At the r²SCAN+rVV10 level, layered hexagonal Zn0.67Mg0.33O with Al donors on 8.33% of the cation sublattice and compensating metal-site vacancies on 4.17% of it, flat layers imposed (stress-free, one quasi-random Zn26Mg16Al4O48 cell) shows a mean net Bader charge of Zn of 1.30 e, a mean net Bader charge of Mg of 1.74 e, a mean net Bader charge of Al of 2.58 e and a mean net Bader charge of O of -1.50 e.